| Formula | Case | Functional | Remark | Reaction enthalpy ΔH_r (298 K) [kJ mol⁻¹] |
|---|---|---|---|---|
| gas-phase reaction Ir(acac)(cod) + H2O2 → Ir(OOH)(cod) + acacH | Hacac: acetylacetone (enol), acac: acetylacetonate, cod: 1,5-cyclooctadiene | PBE0-D3(BJ)//ωB97X-D3(BJ) | the same calculation in ωB97M-V missed its lab check on transition metals' reaction enthalpies; a species has a lower, rearranged form; a species is a high-lying singlet, not what would really form | 107.0 |
| gas-phase ligand exchange NiCp(NO) + Al(CH3)3 → Ni(CH3)(NO) + Al(CH3)2Cp | - | r2SCAN-D4//ωB97X-D3(BJ) | not checked against measurements; spin-contaminated | 171.1 |